Calculated properties

- ordered MgTe₀.₇₅Se₀.₂₅ (space group P4̄m2, #115): r²SCAN and r²SCAN+rVV10 (remark: signs depend on the cell's orientation) Pockels coefficient (r13) -0.93 pm/V, Pockels coefficient (r51) -0.88 pm/V
- La1 O12 Sc4 Y3 (space group Pm, #6): r2SCAN meta-GGA (remark: signs depend on the cell's orientation) Pockels coefficient (r42) -0.49 pm/V, Pockels coefficient (r23) 0.48 pm/V, Pockels coefficient (r62) 0.41 pm/V, Pockels coefficient (r21) -0.36 pm/V, Pockels coefficient (r33) -0.35 pm/V, Pockels coefficient (r13) 0.28 pm/V
- Mg2 O6 Te1 Zn1 (space group R3, #146): r2SCAN meta-GGA (remark: signs depend on the cell's orientation) Pockels coefficient (r33) 3.86 pm/V, Pockels coefficient (r13) 1.03 pm/V, Pockels coefficient (r11) -0.68 pm/V, Pockels coefficient (r51) 0.68 pm/V, Pockels coefficient (r41) 0.31 pm/V, Pockels coefficient (r22) -0.07 pm/V
- TeO2 (space group Ima2): r2SCAN meta-GGA (remark: signs depend on the cell's orientation) Pockels coefficient (r51) 4.96 pm/V, Pockels coefficient (r33) 2.01 pm/V, Pockels coefficient (r23) -1.55 pm/V, Pockels coefficient (r13) 1.01 pm/V, Pockels coefficient (r42) -0.58 pm/V
- lanthanum calcium borate (CaLa₂B₁₀O₁₉) (space group C2, #5): r2SCAN meta-GGA (remark: signs depend on the cell's orientation) Pockels coefficient (r63) 0.14 pm/V, Pockels coefficient (r41) 0.12 pm/V
- Au1 Cu1 In2 S4 (space group Fmm2, #42): r2SCAN meta-GGA (remark: signs depend on the cell's orientation) Pockels coefficient (r42) -6.13 pm/V, Pockels coefficient (r33) -4.26 pm/V, Pockels coefficient (r51) 4.02 pm/V, Pockels coefficient (r23) -3.84 pm/V, Pockels coefficient (r13) 1.96 pm/V
- magnesium germanium nitride (MgGeN₂) (space group I4̄2d, #122): r2SCAN meta-GGA (remark: signs depend on the cell's orientation) Pockels coefficient (r63) 0.25 pm/V, Pockels coefficient (r41) -0.06 pm/V
- Cu1 S7 Si1 Sm3 (space group P6₃, #173): r2SCAN meta-GGA (remark: signs depend on the cell's orientation) Pockels coefficient (r33) -1.24 pm/V, Pockels coefficient (r13) 0.43 pm/V, Pockels coefficient (r51) -0.03 pm/V, Pockels coefficient (r41) 0.01 pm/V
- ZnH4C4O4 (space group C2): r2SCAN meta-GGA (remark: signs depend on the cell's orientation) Pockels coefficient (r41) -2.05 pm/V, Pockels coefficient (r43) 1.29 pm/V, Pockels coefficient (r22) 1.24 pm/V, Pockels coefficient (r32) 0.90 pm/V, Pockels coefficient (r63) -0.64 pm/V, Pockels coefficient (r12) -0.42 pm/V
- Zr2TiSnO8 (space group P2): r2SCAN meta-GGA (remark: signs depend on the cell's orientation) Pockels coefficient (r63) -0.34 pm/V, Pockels coefficient (r52) 0.25 pm/V
- Ruddlesden-Popper Ca₃Ti₂O₇: r2SCAN meta-GGA (remark: signs depend on the cell's orientation) Pockels coefficient (r33) 33.9 pm/V, Pockels coefficient (r23) 17.4 pm/V, Pockels coefficient (r42) 17.1 pm/V, Pockels coefficient (r13) 9.49 pm/V, Pockels coefficient (r51) 1.66 pm/V
- As1 Rb1 (space group P2₁2₁2₁, #19): r²SCAN and r²SCAN+rVV10 (remark: signs depend on the cell's orientation) Pockels coefficient (r41) 1.16 pm/V, Pockels coefficient (r52) 1.03 pm/V, Pockels coefficient (r63) 0.22 pm/V
- Sr2Ga2SiO7 (space group P21): r2SCAN meta-GGA (remark: signs depend on the cell's orientation) Pockels coefficient (r63) 0.49 pm/V, Pockels coefficient (r52) 0.46 pm/V, Pockels coefficient (r32) -0.24 pm/V, Pockels coefficient (r22) -0.11 pm/V, Pockels coefficient (r41) -0.10 pm/V, Pockels coefficient (r61) -0.08 pm/V
- Bi3 O12 Sb1 W2 (space group P1, #1): r2SCAN meta-GGA (remark: signs depend on the cell's orientation) Pockels coefficient (r23) 4.60 pm/V, Pockels coefficient (r31) -2.74 pm/V, Pockels coefficient (r52) -1.78 pm/V, Pockels coefficient (r21) -1.73 pm/V, Pockels coefficient (r13) 1.55 pm/V, Pockels coefficient (r51) -1.49 pm/V
- Ge1 N1 O2 (space group Pm, #6): r²SCAN and r²SCAN+rVV10 (remark: signs depend on the cell's orientation) Pockels coefficient (r11) 1.11 pm/V, Pockels coefficient (r31) -0.93 pm/V, Pockels coefficient (r33) 0.59 pm/V, Pockels coefficient (r62) -0.57 pm/V, Pockels coefficient (r13) -0.34 pm/V, Pockels coefficient (r21) -0.21 pm/V
- Se1 Te2 Zn3 (space group Cc, #9): r²SCAN and r²SCAN+rVV10 (remark: signs depend on the cell's orientation) Pockels coefficient (r23) -1.78 pm/V, Pockels coefficient (r13) -1.74 pm/V, Pockels coefficient (r31) 0.02 pm/V, Pockels coefficient (r53) 0.01 pm/V